{"formula": "hexagonal Pt3Ru3Ce2B4", "sg": "P6/mmm", "case": "under uniaxial strain of +1.5% in the [0001] direction, other dimensions fixed", "xc": "DFT-PBEsol", "remark": "doubtful", "magnetic moment [μB per atom]": 0.04}
{"formula": "orthorhombic sodium disilicate", "sg": "Ccc2", "xc": "PBEsol+D3", "calculated smallest direct gap [eV]": 4.616}
{"formula": "Nb2AsP", "sg": "P-6m2", "xc": "DFT (r2SCAN)", "formation energy [eV per atom]": -0.92}
{"formula": "orthorhombic Al2GaAs3", "sg": "Imm2", "case": "at p = 4.5 GPa", "xc": "DFT-PBEsol", "remark": "doubtful", "electron effective mass [electron masses]": 0.31}
{"formula": "Sc3YAl2N6", "sg": "Cm", "xc": "DFT (r2SCAN)", "density [g/cm³]": 3.776, "mean distance to the nearest neighbour [Å]": 1.989, "lattice constant a [Å]": 11.70, "lattice constant b [Å]": 3.469, "lattice constant c [Å]": 7.885, "β of the conventional cell [°]": 96.28}
{"formula": "monoclinic Mo2WNb", "sg": "P2/m", "case": "+2% biaxial strain parallel to (001)", "xc": "DFT-PBE", "lattice constant a [Å]": 2.827, "lattice constant b [Å]": 4.598, "lattice constant c [Å]": 5.238, "density [g/cm³]": 11.63, "mean distance to the nearest neighbour [Å]": 2.731, "shortest distance from Nb to its first shell of neighbours [Å]": 2.739}
{"formula": "monoclinic NbTi5C3N3", "sg": "Cm", "case": "under uniaxial strain of -1.6% in the [100] direction", "xc": "DFT-PBEsol", "density of states within about 0.4 eV of the Fermi level [states/eV per atom]": 0.328, "energy relative to the unstrained cell [meV/atom]": 3.764, "uniaxial stress, positive in tension [GPa]": -7.365}
{"formula": "FeMnPtNi", "sg": "Pmmm", "xc": "DFT-PBEsol", "remark": "not the ground state", "volume [Å³ per atom]": 12.1}
{"formula": "monoclinic Cu2Ni3Co2", "sg": "Cm", "case": "under uniaxial strain of -1.6% in the [001] direction", "xc": "PET-OMat-S (machine-learned potential)", "volume [Å³ per atom]": 11.0}
{"formula": "rhombohedral ordered Cs0.5Na0.5F", "sg": "R-3m", "xc": "r²SCAN+D3(BJ)", "volume [Å³ per atom]": 18.6}
{"formula": "tetragonal barium iron tantalate", "sg": "P4/mmm", "xc": "vdW-DF-cx", "remark": "not the ground state", "magnetic moment [μB per atom]": 0.43}
{"formula": "Mo4Cr4CN7", "sg": "P3m1", "case": "-2% biaxial strain in the (0001) plane", "xc": "DFT-PBE", "remark": "doubtful", "volume [Å³ per atom]": 8.9}
{"formula": "monoclinic SbAs7", "sg": "Pm", "case": "(100) biaxial strain, ε_∥ = +1.5%, ε_⊥ = 0", "xc": "PBE+D3(BJ)", "density of states within about 0.2 eV of the Fermi level [states/eV per atom]": 0.098, "energy relative to the unstrained cell [meV/atom]": 3.684, "mean in-plane stress, positive in tension [GPa]": 1.698}
{"formula": "tetragonal BiTaNa2O6", "sg": "P4/mmm", "case": "under uniaxial strain of -2% in the [100] direction", "xc": "MACE-MPA-0 (machine-learned potential)", "energy relative to the unstrained cell [meV/atom]": 5.486, "uniaxial stress, positive in tension [GPa]": -6.681}
{"formula": "CsCl-type FeTi", "xc": "PW91", "remark": "doubtful", "density of states within about 0.2 eV of the Fermi level [states/eV per atom]": 0.307}
{"formula": "tetragonal Ti2TaBa3O9", "sg": "P4/mmm", "case": "under uniaxial strain of -4.5% in the [100] direction", "xc": "DFT-PBE", "magnetic moment [μB per atom]": 0.00}
{"formula": "Nb3MoS7Se", "sg": "P3m1", "case": "+1.5% biaxial strain in the (0001) plane", "xc": "PBE+D3(BJ)", "lattice constant a [Å]": 3.330, "lattice constant c [Å]": 23.84, "density [g/cm³]": 4.917, "mean distance to the nearest neighbour [Å]": 2.470, "shortest distance from Se to its first shell of neighbours [Å]": 2.552, "longest distance from Se to its first shell of neighbours [Å]": 2.552}
{"formula": "yttrium monochloride", "case": "2D form, isotropic in-plane strain of +1.2%", "xc": "PBEsol+SOC", "density of states within about 0.2 eV of the Fermi level [states/eV per atom]": 1.685}
{"formula": "Cd5S4Te", "sg": "R-3m", "xc": "DFT-PBEsol", "formation energy [eV per atom]": -0.46}
{"formula": "orthorhombic Ga6PNAs4", "sg": "Pmm2", "xc": "PET-OMat-S (machine-learned potential)", "formation energy [eV per atom]": -0.27}
{"formula": "TiW2NbC4", "sg": "Pmm2", "case": "at 5 GPa", "xc": "DFT-PBEsol", "volume [Å³ per atom]": 10.5}
{"formula": "WMoSi4", "sg": "P2", "xc": "DFT-PBE", "remark": "doubtful: it includes the strain energy of another functional's geometry", "formation energy [eV per atom]": -0.33}
{"formula": "trigonal Zn2MgTe3", "sg": "P3m1", "case": "+0.8% biaxial strain parallel to (11-20)", "xc": "DFT (r2SCAN)", "energy relative to the unstrained cell [meV/atom]": 0.886, "mean in-plane stress, positive in tension [GPa]": 0.659}
{"formula": "hexagonal WTaTe4", "sg": "P-6m2", "xc": "rev-vdW-DF2", "density of states within about 0.2 eV of the Fermi level [states/eV per atom]": 0.529}